Computed values

According to HSE06, GaHfNbTi (P4mm, No. 99) has a lowest optical phonon frequency at Γ (imaginary shown as negative) of 126.7 cm^-1.
At the r2SCAN level, Ag$_2$Cl$_6$NaY (R3, No. 146) shows a lowest optical phonon frequency at Γ (imaginary shown as negative) of 45.99 cm^-1.
According to PBEsol, FeGeNi$_6$ (P4/mmm, No. 123) has a lowest optical phonon frequency at Γ (imaginary shown as negative) of 144.3 cm^-1.
According to r2SCAN, Cl$_4$In$_2$KTl (P2/m, No. 10) has a lowest optical phonon frequency at Γ (imaginary shown as negative) of -41.26 cm^-1.
At the rVV10 level, RhC4N2H4Br2 (Cmmm) shows a lowest optical phonon frequency at Γ (imaginary shown as negative) of -29.80 cm^-1.
According to MACE-MPA-0 (machine-learned potential), CrRh (R$\bar{3}$m, No. 166) (remark: not the ground state) has a lowest optical phonon frequency at Γ (imaginary shown as negative) of 93.89 cm^-1.
At the PET-OMAD-S (machine-learned potential) level, CaAg2SnSe4 (I-42m) shows a lowest optical phonon frequency at Γ (imaginary shown as negative) of 21.60 cm^-1.
At the PET-OMat-S (machine-learned potential) level, CoB2PbO6 (R-3) shows a lowest optical phonon frequency at Γ (imaginary shown as negative) of 149.0 cm^-1.
According to N12, Al$_3$Hf$_2$Zr$_2$ (P6/mmm, No. 191) has a lowest optical phonon frequency at Γ (imaginary shown as negative) of 123.1 cm^-1.
According to PET-OMat-S (machine-learned potential), Nb5TaC3N3 (P3m1) has a lowest optical phonon frequency at Γ (imaginary shown as negative) of 71.52 cm^-1.
According to PET-OMat-S (machine-learned potential), LaMn$_2$NSi (Cmcm, No. 63) has a lowest optical phonon frequency at Γ (imaginary shown as negative) of 117.4 cm^-1.
At the MACE-MPA-0 (machine-learned potential) level, BaCLa (P4/nmm, No. 129) shows a lowest optical phonon frequency at Γ (imaginary shown as negative) of 48.59 cm^-1.
At the PET-OMat-S (machine-learned potential) level, IrPd$_3$ (P6$_3$/mmc, No. 194) shows a lowest optical phonon frequency at Γ (imaginary shown as negative) of 78.60 cm^-1.
At the rVV10 level, ClHNa$_2$ (P4/mmm, No. 123) shows a lowest optical phonon frequency at Γ (imaginary shown as negative) of -46.81 cm^-1.
According to BLYP, thallium monotelluride (I4/mcm, No. 140) (in the TlSe lattice) has a lowest optical phonon frequency at Γ (imaginary shown as negative) of 19.68 cm^-1.
According to MACE-MPA-0 (machine-learned potential), As$_4$Ga$_7$N$_3$ (R3m, No. 160) has a lowest optical phonon frequency at Γ (imaginary shown as negative) of 33.17 cm^-1.
At the r2SCAN level, B$_3$ReU (P6$_3$/mmc, No. 194) (+0.8% strain applied along the [11$\bar{2}$0] axis) shows a lowest optical phonon frequency at Γ (imaginary shown as negative) of 120.2 cm^-1.
According to EAM (force field), Ag2Cu4Al (Imm2) (remark: doubtful: it relaxed to a cell whose proportions differ from the given one's by over 8%) has a lowest optical phonon frequency at Γ (imaginary shown as negative) of 48.49 cm^-1.
At the MACE-MPA-0 (machine-learned potential) level, BiTi$_2$VZr$_4$ (Amm2, No. 38) shows a lowest optical phonon frequency at Γ (imaginary shown as negative) of 48.84 cm^-1.
According to MACE-MPA-0 (machine-learned potential), Ga$_2$GeHf$_6$ (P4/mmm, No. 123) has a lowest optical phonon frequency at Γ (imaginary shown as negative) of -37.30 cm^-1.
According to PET-MAD-S 1.6 (machine-learned potential), Ga$_3$InPSb$_3$ (Amm2, No. 38) has a lowest optical phonon frequency at Γ (imaginary shown as negative) of 47.12 cm^-1.
At the vdW-DF3-opt1 level, ZnMoO4 (I41/a) shows a lowest optical phonon frequency at Γ (imaginary shown as negative) of -72.29 cm^-1.
According to PET-OMat-S (machine-learned potential), Ti5Ga2 (C2/m) has a lowest optical phonon frequency at Γ (imaginary shown as negative) of 124.7 cm^-1.
At the PET-MAD-S 1.6 (machine-learned potential) level, S$_5$SnSr$_4$ (I4/m, No. 87) shows a lowest optical phonon frequency at Γ (imaginary shown as negative) of -134.9 cm^-1.